rhombohedral ReKBr$_6$ (No. 148) | DFT (PBEsol) | density of states within about 0.2 eV of the Fermi energy: 0.533 states/eV per atom | near-E$_F$ spin polarization: 99.70 % | largest single-site spin moment (m$_{max}$): 1.539 Bohr magnetons
tetragonal VO$_2$ (No. 141) | BEEF-vdW | density of states within about 0.2 eV of the Fermi energy: 0.674 states/eV per atom | near-E$_F$ spin polarization: 99.80 % | largest single-site spin moment (m$_{max}$): 1.101 Bohr magnetons | energy relative to the fluorite phase: -301.3 meV atom⁻¹